First-principles data

According to RPBE, the NiRuGa₂(111) surface [#123] (remark: on (111), S next to Ga and Ru, H to Ni and Ru) has an E_ads(dissociated H₂S, adjacent fragments, RPBE) of -0.59 eV. According to HSE06, Ba₂Sb₂O₅ [#11] has a cell volume per atom of 21.2 Å³ per atom. According to r2SCAN, the (211) surface of B2 HfRu [Pm-3m] has a vacuum work function of 3.46 eV. At the r2SCAN level, SrZn₂O₃ [#71] shows a bulk modulus B of 134 GPa.